Simulation summary

When KRh3O6 in P-6m2 is calculated with r2SCAN meta-GGA (remark: the magnetic order is undecided), the magnetization M is 0.1 μB/atom.
When Ca2O(SO4) in P21/c is calculated with r²SCANh, the cell volume per atom is 13 Å³ per atom.
We ran G0W0@r²SCAN (with r²SCAN's spin-orbit coupling added) on tetragonal Zn2SnSiAs4 in No. 82 and found that its calculated lowest direct G₀W₀ quasiparticle gap including SOC is 1.39 eV and its lowest direct bandgap relative to the fundamental bandgap (one-shot GW with spin-orbit interaction) is 0.00 eV.
When trigonal InGeAsO6 in No. 149 is calculated with r²SCAN+rVV10, the ΔEf is -1.8 eV atom⁻¹.
We ran G0W0 with spin-orbit coupling on triclinic GeSbO3(AsO4) in No. 2 and found that its calculated band-gap energy is 5.4 eV.
We ran HSE06 with independent particles, at 589 nm on 3C-SiC in F-43m (wavelength: 589) and found that its HSE06 refractive index at 589 nm (for photon energies below the direct gap) is 2.50 and its HSE06 birefringence at 589 nm (if below the direct band gap) is 0.000.
When orthorhombic Ce7Ni2O16 in No. 65 is calculated with r²SCAN+U, the ΔEf is -3.3 eV atom⁻¹.
We ran r²SCAN+D4 on monoclinic TaSe3 (tantalum triselenide) in No. 11 and found that its cell volume per atom is 22 Å³ per atom.